Calculated properties

compound  system  functional  remark  result
OH-terminated amorphous SiO₂ (4.1 OH nm⁻²)  reaction O-H* + Hf(NMe2)4 → O-Hf(NMe2)3* + HNMe2 (Hf(NMe2)4 = tetrakis(dimethylamido)hafnium) at a full inhibitor layer of trimethoxy(phenyl)silane (bound by SiPh(OMe)3 + H* → SiC8H11O2* + CH4O; 2.1 per nm²), supercell area of 1.45 nm²  optB88-vdW//r2SCAN+rVV10  not checked against measurements; one patch of a glass that a learned potential made; the slab has a lower form; the top may be a constrained point on the way into the layer  ΔETS (vs. separated reactants) -0.44 eV; ETS − EIS, with the adsorbed state as initial state (IS) 0.70 eV
bare (0001) face of ruthenium  reaction [C4H9S]* + HfCl4 → Cl* + [C4H9S]HfCl3 at a full inhibitor layer of butanethiol (bound by BuSH → C4H9S* + ½ H2; 5.7 per nm²), supercell area of 1.57 nm²  rev-vdW-DF2//r2SCAN+rVV10  not checked against measurements; from a constrained structure, not a true saddle; the top may be a constrained point on the way into the layer  ΔETS (vs. separated reactants) 2.25 eV